First-principles data

Compound, System, Functional, on-site IFC of Mg (softest axis) [eV/Å²], Intermediate principal on-site spring constant k_mid of magnesium [eV/Å²], Largest eigenvalue of the on-site force-constant matrix of Mg [eV/Å²]
rutile O2Sn, "interstitial Mg atom (Mg_i), q = +2", HSE06, 5.2, 13.1, 32.4